Simulation summary

Calculations on the (110) surface plane of Ag$_{5}$ZrMg$_{4}$ (space group No. 123) (film 8.9 angstroms in thickness) with r²SCAN yield a work function Φ of 3.98 eV.

Calculations on the (11$\bar{2}$0) surface plane of Pt$_{3}$Co (space group No. 166) (film 4.1 angstroms in thickness) with HSE yield a work function Φ of 4.68 eV.